DFT results

HSE06 predicts that MoRh2Ni (space group Amm2) has a computed bandgap energy of 0.00 eV.

PBEsol+SOC gives the HfMnIrRh (110) surface (space group F-43m) (slab thickness = 4.4 Å) a magnetic moment of 1.04 μB per atom.

PET-MAD-S 1.6 (machine-learned potential) predicts that Zr3SiN (space group Cmcm) has a formation energy from the elements of -1.32 eV atom⁻¹.

r²SCAN gives neutral V_S in In2STe2 (space group Cm) (35-atom host supercell) a computed max. energy gap near E_F of 1.531 eV and a computed HOMO-LUMO gap of 1.531 eV.

PBEsol+D3 gives the ordered In0.5GaAl0.5O3 (11-20) surface (space group R-3) (slab thickness = 10.3 Å) an electron affinity χ of 5.11 eV.

PBEsol+DMFT predicts that the MgMnRhPt (110) surface (space group F-43m) (slab thickness = 6.5 Å) has a largest persistent d-electron local moment in the paramagnet of 4.000 Bohr magnetons and a highest instantaneous on-site magnetic moment of the d electrons of 4.090 Bohr magnetons.

PBEsol+DMFT predicts that NaCl-type MnN (remark: not the ground state) has a largest persistent d-electron local moment in the paramagnet of 3.726 Bohr magnetons and a highest instantaneous on-site magnetic moment of the d electrons of 3.899 Bohr magnetons.

r2SCAN+SOC gives the TiV5W6 (001) surface (space group Immm) (slab thickness = 19.5 Å) (remark: doubtful: it includes the strain energy of another functional's geometry) a surface energy of 3.12 J m-2.

HSE06 predicts that MgZrTiO5 (space group C2/m) has a computed bandgap energy of 4.67 eV.

r²SCAN gives Sr4Pt2Au (space group R-3m) an electronic density of states near the Fermi level (within about 0.4 eV) of 0.519 states/eV per atom.

HSE06 gives the NiAs-type IrSn (010) surface (slab thickness = 10.3 Å) a computed bandgap energy of 0.00 eV.

PBEsol predicts that the (11-20) surface of RbBiF6 (space group R-3) (15.7 Å film) has an ionization potential of 9.73 eV.

r2SCAN+SOC gives the Ca3AgIn2 (110) surface (space group P4/mmm) (slab thickness = 10.5 Å) a work function φ of 3.02 eV.

rVV10 gives HfTi2Se6 (space group P-31m) a minimum optical phonon frequency ω_min at the Γ point (imaginary modes negative) of 64.39 cm⁻¹.

r²SCAN gives the V5Se4 (110) surface (space group I4/m) (slab thickness = 19.5 Å) a surface energy of 0.54 J m-2.

DD-PBE0 gives Bi substituting for Si in CaHfSiO5 (space group C2/c) (1 in 4) (remark: doubtful) a computed max. energy gap near E_F of 2.645 eV.

PBEsol predicts that a neutral Sc vacancy (site 2 of 3) in Sc2Se3 (space group P-31c) (40-atom cell, Se-rich) has an energy of formation of 2.12 eV.

HSE06 predicts that neutral Sn_i in Ca3Sn (space group P63/mmc) (24-atom host supercell) has an electronic density of states near the Fermi level (within about 0.4 eV) of 0.231 states/eV per atom.

HSE06 gives ZnP2 (space group Pna21) a computed bandgap energy of 2.20 eV. In the lab, ZnP2 (β) shows a band gap of 1.6 eV (single crystal, direct, forbidden transition, E perpendicular to c, optical absorption).

LDA predicts that the W2Mo (001) surface (space group Cmcm) (slab thickness = 6.7 Å) has a work function φ of 4.74 eV.

r²SCAN predicts that the YNi2In (11-20) surface (space group R-3m) (slab thickness = 8.8 Å) has an electronic density of states near the Fermi level (within about 0.2 eV) of 0.789 states/eV per atom.

r²SCAN predicts that neutral N_i in Ti5NbIr6 (space group Immm) (24-atom host supercell) has a largest atomic shift in the host crystal of 0.156 Å.

PBEsol predicts that HfZr3In4N8 (space group I4mm) has a volume of 12.2 Å^3/atom.

r²SCAN gives neutral V_Sr in SrRuGe3 (space group P63/mmc) (30-atom host supercell) an electronic density of states near the Fermi level (within about 0.4 eV) of 0.434 states/eV per atom.